Relaxed structures from a DFT study of these cases:
- Pt on Si's site with added H near the interface of Si3N4 on Si(001)
- Pt on Si's site near the interface of Si3N4 on Si(001)

They can include metastable forms and reference structures, such as a clean host or a free molecule. Learned potentials proposed many of the starting structures, and made any amorphous part.

A periodic cell (H19N72PtSi162, net moment 1 μB), relaxed in r2SCAN:
254
Lattice="11.5491 0 0 0 11.5491 0 0.5542 0.4135 28.1478" pbc="T T T"
N 6.862 3.532 0.026
Si 6.565 8.953 0.041
N 11.402 5.03 0.094
N 6.561 10.641 0.122
H 0.107 5.994 0.275
N 4.04 3.935 0.465
N 4.16 0.225 0.573
Si 9.716 0.461 0.797
Si 9.923 4.559 0.979
Si 9.721 8.472 0.969
Si 2.482 3.461 1.145
Si 5.642 3.797 1.212
Si 2.551 11.52 1.236
Si 2.814 7.723 1.32
Si 5.648 11.415 1.412
Si 5.21 7.832 1.538
Si 9.967 2.369 2.218
Si 2.125 5.662 2.338
Si 9.768 6.391 2.372
Si 5.884 5.807 2.502
Si 9.631 10.206 2.482
Si 5.993 1.916 2.576
Si 2.163 9.634 2.571
Si 2.267 1.805 2.704
Si 5.716 9.674 2.925
Si 8.035 2.159 3.724
Si 0.183 6.05 3.693
Si 0.2 2.144 3.787
Si 7.871 6.046 3.764
Si 0.098 9.879 3.763
Si 3.965 5.766 3.881
Si 7.824 9.843 3.949
Si 4.146 1.926 4.054
Si 3.839 9.728 4.216
Si 0.179 4.106 5.106
Si 7.926 4.076 5.112
Si 0.166 7.917 5.132
Si 0.163 0.218 5.189
Si 7.89 0.264 5.221
Si 7.849 7.877 5.235
Si 4.044 3.923 5.297
Si 3.947 7.692 5.312
Si 4.002 0.115 5.489
Si 9.823 4.055 6.512
Si 9.807 7.842 6.539
Si 9.806 0.171 6.593
Si 2.058 4.026 6.558
Si 6.017 4.026 6.556
Si 2.018 7.837 6.604
Si 5.927 7.828 6.594
Si 2.009 0.195 6.683
Si 6.009 0.178 6.68
Si 9.807 2.145 7.906
Si 9.811 5.939 7.938
Si 9.806 9.749 7.929
Si 2.032 2.147 7.979
Si 5.971 2.14 7.973
Si 2.05 5.925 7.955
Si 5.963 5.923 7.958
Si 5.968 9.744 7.966
Si 2.062 9.755 7.963
Si 4.001 2.146 9.286
Si 7.904 2.141 9.307
Si 11.677 2.143 9.34
Si 4.002 5.946 9.284
Si 7.881 5.941 9.312
Si 11.712 5.92 9.339
Si 7.889 9.715 9.317
Si 11.707 9.726 9.333
Si 4.011 9.76 9.292
Si 3.999 0.17 10.575
Si 7.907 0.159 10.568
Si 11.7 0.156 10.596
Si 11.718 4.045 10.743
Si 3.984 4.057 10.678
Si 7.884 4.052 10.711
Si 4.007 7.837 10.694
Si 7.867 7.812 10.739
Si 11.721 7.809 10.743
Si 2.073 0.195 11.925
Si 5.955 0.184 11.86
Si 5.901 4.076 12.031
Si 9.796 11.663 11.954
Si 2.112 4.035 12.113
Si 9.798 4.064 12.088
Si 2.114 7.819 12.119
Si 5.907 7.823 12.098
Si 9.791 7.778 12.106
Si 5.93 2.066 13.231
Si 9.84 2.051 13.253
Si 9.787 9.757 13.349
Si 2.058 9.856 13.312
Si 5.965 9.871 13.272
Si 2.21 2.032 13.372
Si 5.883 5.903 13.549
Si 2.131 5.911 13.587
Si 9.799 5.912 13.591
Si 7.88 2.028 14.487
Si 11.757 2.018 14.572
Si 4.023 10.095 14.554
Si 7.853 9.754 14.675
Si 11.699 9.78 14.709
Pt 4.109 2.312 14.781
Si 7.808 5.848 14.918
Si 11.762 5.919 14.985
Si 4.022 5.92 15.083
H 5.522 2.597 15.529
Si 7.837 11.747 15.908
Si 4.111 8.264 15.957
Si 11.613 11.734 16.005
Si 3.982 0.389 16.108
Si 7.859 3.742 16.066
Si 11.731 3.782 16.087
Si 7.763 7.877 16.14
Si 11.832 7.979 16.239
Si 4.008 3.773 16.71
H 9.609 9.793 17.13
Si 9.665 0.69 17.283
Si 9.799 3.166 17.278
Si 9.734 8.305 17.306
Si 1.953 0.26 17.392
Si 2.349 8.689 17.389
Si 6.012 11.744 17.379
Si 5.9 8.555 17.453
Si 6.179 3.265 17.683
Si 1.796 3.32 17.757
N 6.058 10.164 18.158
N 2.109 10.265 18.243
N 1.599 1.648 18.484
N 6.296 1.577 18.461
N 2.771 7.449 18.546
N 5.653 7.407 18.735
H 6.387 6.707 18.809
N 9.814 4.012 18.873
H 11.585 7.198 18.909
H 6.78 10.129 18.888
N 6.679 4.372 18.976
N 1.334 4.545 18.957
N 4.029 5.121 19.443
Si 4.183 6.856 19.408
N 11.134 9.902 19.434
Si 9.922 11.163 19.398
Si 1.358 7.349 19.544
Si 9.826 8.719 19.614
Si 8.246 4.084 19.688
Si 11.334 4.261 19.769
Si 1.248 10.165 19.786
Si 0.771 1.374 20.059
N 8.75 10.08 20.122
N 10.661 0.873 20.235
Si 6.431 1.702 20.22
Si 5.388 4.326 20.202
Si 2.478 4.915 20.27
H 10.038 1.654 20.417
N 1.642 8.753 20.547
N 7.843 2.628 20.621
N 5.124 2.726 20.707
N 0.503 2.931 20.662
N 1.753 6.354 20.824
N 1.594 11.547 20.808
H 4.012 10.27 20.867
N 9.306 7.767 20.989
H 6.136 8.678 21.034
N 8.409 5.057 21.106
N 4.165 7.193 21.186
N 10.964 5.077 21.28
N 6.001 0.573 21.503
Si 2.588 7.748 21.531
H 6.528 5.815 21.623
Si 8.357 9.222 21.601
N 5.79 5.125 21.682
Si 9.61 6.16 21.694
N 6.629 9.228 21.737
N 3.098 4.391 21.816
N 3.996 10.407 21.88
Si 8.312 3.594 22.005
Si 11.257 3.494 22.052
Si 4.896 1.808 22.155
Si 4.291 5.725 22.219
Si 2.661 11.485 22.229
Si 5.709 10.583 22.29
N 3.181 1.588 22.359
N 9.795 2.781 22.391
H 11.6 8.776 22.491
Si 2.515 3.118 22.836
H 11.031 11.576 22.8
N 11.315 7.979 23.05
N 2.418 8.092 23.117
N 0.832 3.047 23.22
N 8.972 9.545 23.233
N 9.3 6.424 23.427
N 8 3.811 23.716
N 5.449 2.04 23.816
Si 9.826 8.091 23.834
N 2.107 10.849 23.806
N 10.9 11.528 23.811
N 8.23 0.948 23.858
Si 9.114 2.417 23.911
N 4.222 5.96 23.924
Si 1.113 7.439 23.934
N 6.06 10.829 24.001
N 1.364 5.796 24.092
H 4.442 7.927 24.244
Si 9.236 11.085 24.178
Si 2.677 9.258 24.32
Si 6.595 0.888 24.443
N 3.091 3.537 24.375
H 0.6 5.283 24.523
Si 8.398 5.33 24.484
Si 2.83 5.21 24.749
N 4.31 8.829 24.692
Si 11.993 2.749 24.842
Si 0.807 11.546 24.774
N 7.049 6.304 24.889
Si 5.5 5.646 25.022
N 10.287 2.512 25.079
Si 4.474 2.801 25.069
N 1.414 8.441 25.329
Si 5.567 9.775 25.285
N 1.302 1.49 25.533
N 10.106 8.402 25.557
N 5.245 4.144 25.793
N 11.954 4.091 25.902
N 8.817 10.841 25.856
N 9.121 4.888 26.016
N 11.895 10.72 26.147
N 6.584 1.012 26.188
N 3.932 1.736 26.314
Si 10.315 3.727 26.254
N 6.991 8.843 26.281
Si 11.671 9.042 26.264
Si 6.775 7.08 26.447
Si 8.827 9.229 26.355
N 2.818 5.343 26.49
N 4.757 10.583 26.52
N 5.199 6.524 26.574
Si 2.313 1.72 26.939
Si 5.043 0.638 27
H 4.046 10.04 26.992
Si 8.008 11.942 27.03
Si 4.447 5.067 27.073
Si 1.421 4.58 27.161
H 10.274 3.26 27.638
Si 8.587 5.085 27.683
N 7.797 6.586 27.692
Si 12.003 11.081 27.825
N 9.039 1.333 27.899
N 2.06 3.184 27.938
H 2.986 8.321 28.037
N 11.61 9.252 28.03
N 2.043 11.886 27.993
H 7.758 2.978 28.118
H 8.392 7.315 28.076
N 8.848 9.005 28.064

A periodic cell (H19N72PtSi162, charge -1, net moment 2 μB), relaxed in r2SCAN:
254
Lattice="11.5491 0 0 0 11.5491 0 0.5542 0.4135 28.1478" pbc="T T T"
N 6.865 3.531 0.029
Si 6.566 8.95 0.041
N 11.404 5.027 0.091
N 6.562 10.638 0.122
H 0.117 5.987 0.281
N 4.042 3.932 0.465
N 4.162 0.225 0.571
Si 9.717 0.459 0.799
Si 9.925 4.559 0.98
Si 9.721 8.47 0.972
Si 2.483 3.46 1.146
Si 5.644 3.799 1.215
Si 2.554 11.521 1.237
Si 2.817 7.726 1.325
Si 5.65 11.416 1.411
Si 5.213 7.834 1.543
Si 9.967 2.37 2.221
Si 2.128 5.665 2.343
Si 9.771 6.391 2.376
Si 5.886 5.809 2.508
Si 9.632 10.207 2.483
Si 5.993 1.918 2.579
Si 2.167 9.639 2.574
Si 2.269 1.806 2.706
Si 5.716 9.679 2.926
Si 8.035 2.164 3.729
Si 0.187 6.057 3.7
Si 0.202 2.149 3.791
Si 7.873 6.052 3.771
Si 0.103 9.887 3.765
Si 3.968 5.774 3.889
Si 7.822 9.852 3.95
Si 4.146 1.932 4.059
Si 3.842 9.736 4.221
Si 0.183 4.111 5.113
Si 7.927 4.082 5.12
Si 0.172 7.929 5.137
Si 0.166 0.224 5.196
Si 7.89 0.27 5.228
Si 7.848 7.89 5.237
Si 4.046 3.93 5.306
Si 3.949 7.703 5.32
Si 4.004 0.123 5.497
Si 9.827 4.064 6.518
Si 9.809 7.866 6.537
Si 9.808 0.178 6.599
Si 2.062 4.033 6.569
Si 6.019 4.034 6.567
Si 2.022 7.848 6.616
Si 5.929 7.84 6.603
Si 2.012 0.203 6.694
Si 6.011 0.187 6.691
Si 9.81 2.149 7.912
Si 9.812 5.967 7.924
Si 9.805 9.764 7.945
Si 5.974 2.148 7.987
Si 2.038 2.154 7.992
Si 2.054 5.935 7.966
Si 5.965 5.935 7.967
Si 2.067 9.767 7.982
Si 5.97 9.756 7.981
Si 4.006 2.158 9.305
Si 7.912 2.151 9.317
Si 11.679 2.153 9.349
Si 11.701 5.947 9.33
Si 4.007 5.952 9.3
Si 7.895 5.963 9.305
Si 7.888 9.735 9.339
Si 4.017 9.775 9.317
Si 11.71 9.743 9.352
Si 4.015 0.187 10.607
Si 7.898 0.179 10.598
Si 11.707 0.173 10.622
Si 3.995 4.068 10.7
Si 7.891 4.08 10.697
Si 11.699 4.076 10.723
Si 4.013 7.845 10.711
Si 7.868 7.823 10.75
Si 11.729 7.821 10.757
Si 5.961 0.218 11.919
Si 2.09 0.205 11.958
Si 5.941 4.075 12.029
Si 9.797 11.675 11.973
Si 2.076 4.069 12.083
Si 9.794 4.07 12.09
Si 2.122 7.828 12.141
Si 5.913 7.825 12.12
Si 9.796 7.785 12.116
Si 2.144 2.105 13.337
Si 5.889 2.125 13.292
Si 9.807 2.061 13.276
Si 2.085 9.864 13.341
Si 5.962 9.877 13.288
Si 9.796 9.76 13.363
Si 2.145 5.914 13.607
Si 5.875 5.895 13.567
Si 9.802 5.914 13.599
H 4.019 3.707 13.912
Si 7.843 2.013 14.521
Si 11.741 2.018 14.586
Si 4.046 10.074 14.605
Pt 4.032 2.314 14.743
Si 7.858 9.744 14.68
Si 11.712 9.784 14.719
Si 7.807 5.84 14.923
Si 11.766 5.919 14.991
Si 4.026 5.909 15.146
Si 7.836 11.723 15.93
Si 4.121 8.237 15.962
Si 11.659 11.731 16.027
Si 4.018 0.383 16.106
Si 7.86 3.731 16.075
Si 11.733 3.781 16.098
Si 7.765 7.866 16.147
Si 11.845 7.977 16.248
Si 3.997 3.792 16.622
H 9.611 9.784 17.143
Si 9.685 0.677 17.275
Si 9.801 3.155 17.273
Si 9.74 8.294 17.304
Si 2.371 8.688 17.4
Si 5.999 11.697 17.389
Si 2.027 11.787 17.402
Si 5.9 8.538 17.467
Si 6.163 3.222 17.646
Si 1.825 3.314 17.743
N 6.079 10.131 18.197
N 2.113 10.245 18.273
N 1.634 1.64 18.49
N 6.281 1.55 18.459
N 2.775 7.441 18.562
N 5.664 7.377 18.746
H 6.371 6.646 18.77
N 9.814 3.997 18.874
H 11.585 7.186 18.917
H 6.833 10.096 18.894
N 6.666 4.342 18.954
N 1.338 4.535 18.954
Si 4.187 6.84 19.41
N 11.132 9.887 19.449
Si 9.929 11.155 19.392
N 4.028 5.108 19.451
Si 1.359 7.338 19.549
Si 9.826 8.709 19.611
Si 8.238 4.067 19.671
Si 11.337 4.248 19.76
Si 1.246 10.149 19.794
Si 0.787 1.366 20.044
N 8.751 10.073 20.123
N 10.672 0.865 20.227
Si 6.425 1.687 20.208
Si 5.386 4.307 20.188
Si 2.476 4.9 20.267
H 10.052 1.653 20.379
N 7.837 2.616 20.616
N 1.632 8.737 20.567
N 5.118 2.711 20.705
N 0.507 2.921 20.66
N 1.753 6.338 20.83
N 1.592 11.535 20.817
H 4.007 10.245 20.874
N 9.306 7.759 20.993
H 6.145 8.678 21.023
N 8.403 5.045 21.092
N 4.167 7.179 21.193
N 10.961 5.066 21.276
N 6.001 0.563 21.505
Si 2.588 7.729 21.535
H 6.526 5.799 21.608
Si 8.358 9.215 21.596
N 5.792 5.104 21.674
Si 9.604 6.147 21.683
N 6.631 9.217 21.739
N 3.097 4.378 21.819
N 3.996 10.395 21.885
Si 11.256 3.484 22.043
Si 8.308 3.584 21.993
Si 4.896 1.797 22.152
Si 4.294 5.707 22.211
Si 2.66 11.474 22.226
Si 5.71 10.573 22.286
N 3.182 1.575 22.366
N 9.793 2.774 22.387
H 11.603 8.746 22.465
Si 2.513 3.107 22.834
H 11.033 11.57 22.799
N 11.318 7.974 23.057
N 2.423 8.078 23.124
N 0.829 3.039 23.219
N 8.972 9.538 23.234
N 9.297 6.415 23.422
N 7.999 3.805 23.71
N 5.45 2.033 23.816
Si 9.825 8.083 23.829
N 2.109 10.839 23.81
N 10.901 11.522 23.81
N 8.231 0.941 23.858
Si 9.113 2.412 23.904
N 4.225 5.946 23.92
Si 1.114 7.431 23.937
N 6.06 10.821 24
N 1.364 5.788 24.095
H 4.445 7.921 24.242
Si 9.237 11.077 24.176
Si 2.679 9.249 24.32
Si 6.595 0.88 24.44
N 3.088 3.526 24.377
H 0.599 5.272 24.519
Si 8.398 5.323 24.477
Si 2.832 5.201 24.745
N 4.311 8.819 24.698
Si 11.991 2.741 24.839
Si 0.808 11.537 24.773
N 7.049 6.297 24.888
Si 5.501 5.636 25.019
N 10.284 2.506 25.076
Si 4.473 2.793 25.066
N 1.416 8.432 25.334
Si 5.567 9.769 25.284
N 1.3 1.484 25.534
N 10.106 8.394 25.556
N 5.246 4.135 25.793
N 11.952 4.081 25.903
N 8.819 10.835 25.855
N 9.12 4.882 26.012
N 11.895 10.713 26.147
N 6.585 1.006 26.186
N 3.932 1.728 26.312
Si 10.312 3.72 26.251
N 6.991 8.837 26.281
Si 11.671 9.035 26.264
Si 6.775 7.073 26.444
Si 8.828 9.222 26.354
N 2.82 5.335 26.488
N 4.759 10.577 26.522
N 5.2 6.516 26.573
Si 2.313 1.715 26.938
Si 5.045 0.633 26.998
H 4.047 10.036 26.993
Si 8.009 11.936 27.029
Si 4.447 5.059 27.071
Si 1.422 4.573 27.159
H 10.267 3.257 27.635
Si 8.589 5.082 27.681
N 7.798 6.582 27.69
Si 12.004 11.077 27.825
N 9.041 1.328 27.898
N 2.063 3.179 27.937
H 2.991 8.324 28.042
N 11.609 9.248 28.031
N 2.045 11.882 27.993
H 7.758 2.977 28.122
H 8.392 7.312 28.074
N 8.848 9.001 28.064

A periodic cell (H19N72PtSi162, charge -3), relaxed in r2SCAN:
254
Lattice="11.5491 0 0 0 11.5491 0 0.5542 0.4135 28.1478" pbc="T T T"
N 6.859 3.533 0.02
Si 6.564 8.95 0.043
N 11.395 5.03 0.082
N 6.555 10.639 0.114
H 0.13 5.975 0.307
N 4.039 3.928 0.457
N 4.158 0.226 0.562
Si 9.711 0.459 0.801
Si 9.919 4.559 0.979
Si 9.718 8.469 0.97
Si 2.48 3.461 1.146
Si 5.641 3.795 1.213
Si 2.55 11.519 1.234
Si 2.817 7.724 1.323
Si 5.644 11.415 1.409
Si 5.21 7.829 1.538
Si 9.967 2.37 2.22
Si 2.128 5.662 2.341
Si 9.77 6.391 2.372
Si 5.885 5.803 2.504
Si 9.632 10.208 2.478
Si 5.991 1.914 2.577
Si 2.166 9.637 2.57
Si 2.266 1.804 2.701
Si 5.713 9.676 2.92
Si 8.034 2.156 3.727
Si 0.187 6.044 3.695
Si 0.201 2.142 3.788
Si 7.872 6.039 3.766
Si 0.103 9.879 3.761
Si 3.967 5.764 3.889
Si 7.821 9.843 3.941
Si 4.143 1.923 4.055
Si 3.841 9.723 4.219
Si 0.187 4.1 5.115
Si 7.931 4.071 5.124
Si 0.175 7.916 5.131
Si 0.168 0.215 5.198
Si 7.893 0.258 5.227
Si 7.847 7.877 5.227
Si 4.046 3.919 5.308
Si 3.948 7.69 5.325
Si 4.006 0.111 5.494
Si 9.833 4.047 6.523
Si 9.809 7.842 6.518
Si 9.812 0.161 6.6
Si 2.063 4.016 6.578
Si 6.021 4.019 6.571
Si 2.017 7.828 6.619
Si 5.935 7.82 6.602
Si 2.014 0.185 6.696
Si 6.013 0.17 6.69
Si 9.816 2.132 7.917
Si 9.815 5.956 7.919
Si 9.808 9.732 7.919
Si 2.045 2.136 7.998
Si 5.977 2.129 7.99
Si 2.055 5.919 7.974
Si 5.97 5.918 7.973
Si 2.067 9.747 7.982
Si 5.975 9.735 7.977
Si 4.012 2.133 9.315
Si 7.918 2.132 9.321
Si 4.009 5.927 9.308
Si 7.905 5.938 9.313
Si 11.697 5.924 9.334
Si 7.905 9.705 9.32
Si 11.7 9.717 9.342
Si 4.02 9.751 9.314
Si 11.684 2.13 9.356
Si 4.021 0.156 10.607
Si 7.91 11.689 10.578
Si 11.705 11.686 10.618
Si 4.001 4.044 10.711
Si 7.892 4.06 10.712
Si 11.713 4.055 10.733
Si 4.018 7.824 10.715
Si 7.869 7.806 10.752
Si 11.734 7.801 10.759
Si 2.078 0.188 11.941
Si 5.988 0.197 11.894
Si 5.946 4.025 12.042
Si 9.798 11.668 11.973
Si 2.088 4.016 12.101
Si 9.803 4.039 12.097
Si 2.127 7.804 12.149
Si 5.917 7.802 12.129
Si 9.798 7.769 12.119
Si 2.227 2.046 13.346
Si 9.813 2.04 13.31
Si 5.826 2.057 13.282
Si 2.099 9.85 13.332
Si 5.958 9.865 13.281
Si 9.795 9.75 13.363
Si 2.16 5.88 13.611
Si 5.865 5.861 13.567
Si 9.806 5.896 13.6
H 4.074 3.834 13.995
Si 7.813 2.004 14.481
Si 11.781 2.005 14.549
Si 4.047 10.099 14.618
Si 7.853 9.744 14.679
Si 11.722 9.782 14.713
Pt 4.052 2.403 14.767
Si 7.802 5.824 14.919
Si 11.775 5.9 14.988
Si 4.029 5.87 15.169
Si 4.119 8.238 15.943
Si 7.82 11.734 15.923
Si 11.671 11.736 16.018
Si 4.01 0.443 16.073
Si 7.834 3.711 16.062
Si 11.759 3.759 16.089
Si 7.756 7.859 16.141
Si 11.852 7.97 16.241
Si 3.987 3.785 16.654
Si 9.8 3.158 17.248
H 9.609 9.779 17.154
Si 9.683 0.68 17.253
Si 9.738 8.285 17.29
Si 2.382 8.7 17.394
Si 5.97 11.716 17.373
Si 2.042 11.803 17.391
Si 5.886 8.555 17.456
Si 6.122 3.256 17.643
Si 1.854 3.336 17.752
N 6.067 10.147 18.19
N 2.121 10.256 18.275
N 1.629 1.647 18.496
N 6.268 1.565 18.459
N 2.779 7.462 18.576
H 6.358 6.652 18.747
N 5.668 7.401 18.756
N 9.814 4.002 18.867
H 11.583 7.202 18.93
H 6.841 10.115 18.863
N 6.671 4.365 18.964
N 1.334 4.556 18.97
Si 4.192 6.865 19.418
N 11.133 9.894 19.446
Si 9.928 11.161 19.368
N 4.031 5.142 19.491
Si 1.361 7.356 19.553
Si 9.831 8.711 19.596
Si 8.24 4.075 19.661
Si 11.335 4.256 19.753
Si 1.247 10.162 19.783
Si 0.777 1.372 20.03
N 8.753 10.074 20.111
N 10.664 0.862 20.23
Si 6.418 1.702 20.192
Si 5.394 4.33 20.19
Si 2.473 4.924 20.272
H 10.044 1.655 20.356
N 7.834 2.622 20.614
N 1.627 8.757 20.577
N 5.121 2.733 20.712
N 0.494 2.923 20.657
N 1.751 6.362 20.843
N 1.585 11.546 20.818
H 3.997 10.245 20.873
N 9.312 7.766 20.994
H 6.154 8.711 20.991
N 8.404 5.051 21.092
N 4.17 7.207 21.208
N 10.96 5.072 21.279
N 5.996 0.577 21.501
Si 2.589 7.749 21.537
H 6.519 5.819 21.625
Si 8.361 9.224 21.58
N 5.793 5.116 21.692
Si 9.602 6.151 21.678
N 6.631 9.23 21.729
N 3.084 4.393 21.828
N 3.992 10.405 21.883
Si 11.251 3.488 22.036
Si 8.303 3.589 21.985
Si 4.895 1.811 22.145
Si 4.288 5.722 22.207
Si 2.653 11.486 22.217
Si 5.708 10.586 22.273
N 3.18 1.585 22.367
N 9.788 2.781 22.388
H 11.6 8.724 22.426
Si 2.507 3.116 22.83
H 11.028 11.579 22.794
N 11.317 7.986 23.061
N 2.419 8.089 23.128
N 0.823 3.046 23.217
N 8.966 9.546 23.228
N 9.292 6.423 23.42
N 7.993 3.81 23.708
N 5.446 2.04 23.815
Si 9.82 8.092 23.82
N 2.107 10.849 23.81
N 10.896 11.528 23.805
N 8.226 0.947 23.857
Si 9.107 2.42 23.9
N 4.216 5.955 23.922
Si 1.111 7.443 23.938
N 6.057 10.828 23.993
N 1.357 5.8 24.102
H 4.439 7.93 24.233
Si 9.232 11.082 24.169
Si 2.675 9.26 24.32
Si 6.59 0.886 24.435
N 3.08 3.532 24.377
H 0.59 5.282 24.518
Si 8.394 5.328 24.471
Si 2.826 5.207 24.743
N 4.309 8.825 24.696
Si 11.985 2.746 24.835
Si 0.802 11.543 24.768
N 7.042 6.299 24.884
Si 5.494 5.641 25.014
N 10.278 2.51 25.073
Si 4.467 2.798 25.062
N 1.414 8.441 25.337
Si 5.566 9.775 25.276
N 1.294 1.489 25.531
N 10.101 8.399 25.55
N 5.24 4.139 25.788
N 8.812 10.837 25.848
N 11.947 4.084 25.902
N 9.115 4.886 26.008
N 11.886 10.721 26.143
N 6.581 1.011 26.182
Si 10.306 3.723 26.249
N 3.928 1.731 26.306
N 6.988 8.839 26.272
Si 11.665 9.043 26.261
Si 8.822 9.225 26.348
Si 6.771 7.077 26.439
N 2.815 5.34 26.487
N 4.756 10.582 26.512
N 5.196 6.518 26.57
Si 2.309 1.717 26.934
Si 5.041 0.636 26.994
H 4.053 10.035 26.991
Si 8.005 11.938 27.025
Si 4.443 5.061 27.069
Si 1.418 4.575 27.158
H 10.26 3.256 27.631
Si 8.586 5.085 27.678
N 7.796 6.586 27.68
Si 11.997 11.082 27.824
N 9.039 1.327 27.891
N 2.06 3.18 27.93
H 2.99 8.32 28.038
N 11.603 9.252 28.025
N 2.042 11.882 27.986
H 7.756 2.979 28.117
H 8.384 7.314 28.073
N 8.845 9.004 28.057
